Calculated properties

With rev-vdW-DF2, we obtain for the HCHO* → HCO* + H* step on the (0001) facet of Ru precovered with 1.3 hfac per nm² (1.59 nm² cell, hfac: hexafluoroacetylacetonate) (remark: not checked against measurements) a reaction energy relative to isolated adsorbed species, without coadsorbate interactions of -0.37 eV.

With HSE06 ΔSCF on r2SCAN geometries, we obtain for a Ga atom (with a share of the trapped electrons; neighbours O at 1.89, 1.91 and 1.98 Å; nearest metal Ga at 2.52 Å; 1.63 Å from the defect) at an O vacancy (charge 0; the missing O was bonded to 2 Ga and 1 Zn; nearest metals Ga at 1.5 Å, Ga at 1.6 Å, Zn at 2.7 Å, Ga at 3.0 Å and Ga at 3.5 Å) in amorphous In-Ga-Zn oxide (In:Ga:Zn = 1:4:1) (remark: not checked against measurements; a learned potential made the glass) a ΔE$_B$(Ga 2p) with respect to the pristine-film Ga average of -0.34 eV.